YMg2Pd3 in P4/mmm, #123 | DFT (r2SCAN) | N_4d(EF) of Y in states/(eV·Y atom) 0.65 | N_4d(EF) of Pd in states/(eV·Pd atom) 0.17
Zr4SnN2S in P-6m2, #187 | DFT (r2SCAN) | 450 nm reflectance 53 % | 550 nm reflectance 55 % | 633 nm reflectance 55 % | 650 nm reflectance 56 %
RbNaCd3O4 in Cm | DFT (r2SCAN) | per-atom electron population of the occupied Rb(4p) states 6.0 | centre of gravity of the occupied Rb 4p states with respect to the top of the valence band -10.11 eV | per-atom electron population of the occupied Cd(4d) states 9.9 | centre of gravity of the occupied Cd 4d states with respect to the top of the valence band -6.76 eV | per-atom electron population of the occupied O(2p) states 5.3 | centre of gravity of the occupied O 2p states with respect to the top of the valence band -1.56 eV
BaBiCoO4 in P-1, #2 | r2SCAN+U | elastic stiffness C11 114 GPa | elastic stiffness C12 26.0 GPa | elastic stiffness C13 15.0 GPa | elastic stiffness C22 75.3 GPa | elastic stiffness C23 18.7 GPa | elastic stiffness C33 30.2 GPa
C5H5CuN6O in P21/c | r2SCAN+rVV10 | elastic stiffness C46 -1.9 GPa
Y4CS in P2/m, #10 | DFT (r2SCAN) (remark: metallic, and in good metals electrons carry most of the heat) | ratio of bulk to shear moduli (K/G) 1.93 | vl 4.82 km s⁻¹ | transverse elastic wave velocity vt 2.67 km s⁻¹ | Debye sound velocity vD 2.97 km s⁻¹ | ΘD 304 K | minimum lattice thermal conductivity κ_min 0.66 W/m·K
Ti2Ir3Al2 in R-3m, #166 | DFT (r2SCAN) | N_3d(EF) of Ti in states/(eV·Ti atom) 0.60 | N_5d(EF) of Ir in states/(eV·Ir atom) 0.19 | N_3p(EF) of Al in states/(eV·Al atom) 0.28
Eu3Sc2O7 in Cmc21 | DFT (r2SCAN) | net magnetization 0.45 T | spin polarization at the Fermi level 16 %
Na6ZnSn2 in C2/m, #12 | DFT (r2SCAN) | ratio of bulk to shear moduli (K/G) 1.66 | vl 3.33 km s⁻¹ | transverse elastic wave velocity vt 1.92 km s⁻¹ | Debye sound velocity vD 2.13 km s⁻¹ | ΘD 209 K | minimum lattice thermal conductivity κ_min 0.43 W/m·K
La5Ga2Te in I4/mcm, #140 | DFT (r2SCAN) | E_f -0.81 eV per atom
HfRhAu2 in Pmmn, #59 | DFT (r2SCAN) | imaginary dielectric function ε2 (interband only) at 0.5 eV 29 | imaginary dielectric function ε2 (interband only) at 0.75 eV 28 | imaginary dielectric function ε2 (interband only) at 1 eV 27 | imaginary dielectric function ε2 (interband only) at 1.25 eV 23 | imaginary dielectric function ε2 (interband only) at 1.5 eV 22 | imaginary dielectric function ε2 (interband only) at 2 eV 18
C14H10N2NiO4S4 in P-1 | r2SCAN + SOC | valence-band split-off energy 0.16 eV | SOC-induced valence-band spin splitting 0.00 meV | k-linear spin-splitting coefficient of the valence band 0.00 eV Å | magnitude of the conduction-band spin splitting 0.00 meV | CB spin-splitting coefficient α 0.00 eV Å
C5H9N2O8Sm in C222_1, #20 | r2SCAN+rVV10 | electric field gradient (EFG) Vzz at nitrogen nuclei -5.14 ×10²¹ V/m² | N quadrupolar asymmetry parameter ηQ 0.47 | N quadrupolar coupling magnitude 2.54 MHz | highest zero-field quadrupole resonance frequency of the N nuclei 2.20 MHz
Rh2NiGe in Fm-3m, #225 | DFT (r2SCAN) | E_f -0.32 eV per atom
Nb6MoPt in Pm-3, #200 | DFT (r2SCAN) | plasma frequency ωp 4.22 eV | rms band velocity at the Fermi level 3.47 ×10⁵ m/s | ρλ 10.2 ×10⁻¹⁶ Ω m²
SrSn2Te4 in Cmcm, #63 | r2SCAN+rVV10 | real permittivity ε′ at 633 nm 10 | imaginary part of the dielectric function at 633 nm 15